Simulation summary

layer-doped Pca21 ZrO<sub>2</sub> (Y cation fraction 12.5%, adjacent cation planes parallel to the ab plane filled in succession, charge compensated by vacancies on 3.12% of the O sublattice) (stress-free, Zr28Y4O62 cell) was studied in HSE06 on r2SCAN+rVV10 geometries (remark: not checked against measurements; the polar phase is strongly distorted), where its calculated energy gap (counting any defect levels) equals 5.19 eV.
Within r2SCAN+rVV10, polar orthorhombic (Pca21) Hf0.5Zr0.5O2 with Ti on 6.25% of the cation sites (clamped to the polar phase's (001) plane at +2% biaxial strain, in its own lowest orientation, one quasi-random Hf15Zr15Ti2O64 cell) (remark: not checked against measurements) is found to have a relative energy with respect to the ferroelectric Pca2_1 film of -12.3 meV per formula unit.
An O atom (bonded to H and C, and to Ru of the surface; donating an H bond to O) of intact adsorbed MeOH on Ru(0001) with a quarter monolayer of atomic oxygen adsorbed at hcp hollows in a (2×2) arrangement (coverage 0.99 per nm²) was studied in RPBE ΔSCF on r2SCAN+rVV10 geometries (remark: not checked against measurements), where its core-level O 1s binding-energy shift (relative to O bonded to H and C in gaseous MeOH, after adding the adsorbate-free surface's work function) equals -0.83 eV.
cubic Si in Fd-3m, no. 227 (under a constant hydrostatic tension of 2 GPa, in shear on (111) along [11-2], other stresses relaxed, stress and strain counted from the hydrostatic state) was studied in r²SCAN, where its change in volume when sheared to 1.4% strain equals 0.0 %, its change in volume when sheared to 3.5% strain equals 0.0 %, its change in volume when sheared to 7% strain equals -0.1 %, its change in volume when sheared to 10.5% strain equals -0.2 %, its change in volume when sheared to 14% strain equals -0.5 % and its change in volume when sheared to 17.5% strain equals -0.9 %.
the gas-phase reaction Hf(MeCp)2Me(OMe) + NH3 → Hf(MeCp)Me(NH2)(OMe) + MeCpH was studied in CCSD(T)//PBE0-D3(BJ) (remark: not checked against measurements; the barrier from the reactants' complex may be much higher), where its one-step enthalpic barrier at 298 K, measured from the isolated reactants equals 136.9 kJ mol⁻¹.
Be on Al's site in B2 RuAl in Pm-3m was studied in GGA-PBEsol (remark: not checked against measurements), where its relaxation volume ΔV<sub>rel</sub> equals -4.6 Å3, its dE_f/dε for biaxial strain in the (001) plane, tension positive equals 66 meV/% and its slope of defect formation energy vs. axial tensile strain, uniaxial stress in the [100] direction equals 22 meV/%.
Within a mean-field microkinetic model on optB88-vdW//rev-vdW-DF2 (worse than guessing on published processes), thermal ALD of Mo on Mo(110) from MoI4, then HI, then H2 (doses: 10 Pa for 2 s then 100 Pa for 10 s then 100 Pa for 10 s, with 5 s purges) (remark: this model missed its lab check; no growth of Mo, with solid MoI2 favoured; that may be false, as this functional puts deposition too far uphill) is found to have a net Mo GPC at 100 °C of 0.00 atoms/nm².
TiO<sub>2</sub> in the rutile structure with Y on 2 of the Ti sites and 1 O site left vacant in 8 formula units (lowest arrangement found, (110) film clamped to the lattice of IrO2, space group Cm, the ideal rutile cell's axes a ≤ b, single domain at 0 K and fixed strain) was studied in r2SCAN+rVV10 with PBEsol's Born charges and ε∞ (remark: this method missed its lab check; the rutile cell is partly reconstructed; functionals disagree on how polar it is; for one orientation of the dopants; the cell is polar, so this may be a frozen ferroelectric's response; undoped rutile TiO2 comes out much too soft), where its out-of-plane dielectric constant between fields of ±1 MV/cm equals 15.9, its out-of-plane induced polarization at 1 MV/cm (stiffer sense) equals 1.31 μC/cm² and its out-of-plane energy storage density at 1 MV/cm (stiffer polarity) equals 0.66 J/cm³.
Within HSE06-D3(BJ)//r2SCAN+rVV10, the reaction Zr* + F* + HCl(g) → ZrCl* + HF(g) at a top Zr atom (originally bonded to 6 F) on ZrF<sub>4</sub> in the amorphous phase (1.39 nm² cell) (remark: not checked against measurements; one site of one small amorphous model) is found to have an energy of reaction for ligand uptake of 0.18 eV.
Within RPBE, the C11b MoSi2(110) / 7 atomic planes of N-terminated rock-salt TiN(111) / C11b MoSi2(110) junction (listed from the bottom up, matched at 3:7:3 surface cells, strained by up to 0.8%, each crystal's close-packed rows turned from the last one's by 19° then 19°) (remark: the same calculation in r2SCAN missed its lab check; an idealized interface) is found to have a W<sub>adh</sub> of the upper MoSi<sub>2</sub> on TiN of 1.82 J/m².
Within rev-vdW-DF2, the reaction 3 Ir(C2H4)2Cp(g) + 5 SiH4(g) → Ir3Si5(s) + 3 CpH(g) + 6 C2H4(g) + 17/2 H2(g) (remark: this method missed its lab check, putting depositions too far uphill) is found to have an electronic reaction energy ΔE<sub>r</sub> of -6.05 eV, a free energy of reaction, ΔG<sub>r</sub>, at 200 °C and a partial pressure of 1 bar for each gas of -12.33 eV, a free energy of reaction, ΔG<sub>r</sub>, at 300 °C and a partial pressure of 1 bar for each gas of -13.54 eV and a free energy of reaction, ΔG<sub>r</sub>, at 400 °C and a partial pressure of 1 bar for each gas of -14.77 eV.
Within r²SCAN, an O atom (bonded to 2 In and 2 Zn; 2.80 Å from the defect) at an O vacancy holding two H (charge +2; as one H on metal and a hydroxyl; the missing O was bonded to 2 In, 1 Ga and 1 Zn; nearest metals Ga at 1.9 Å, Zn at 2.1 Å, In at 2.3 Å, In at 2.5 Å and Zn at 3.3 Å) in InGaZnO<sub>4</sub> (amorphous, quench rate = 3 K/ps) (remark: such values missed their lab check; a learned potential made the glass) is found to have a ¹⁷O C_Q of -1.94 MHz and an asymmetry η<sub>Q</sub> of the quadrupole coupling tensor of 0.63.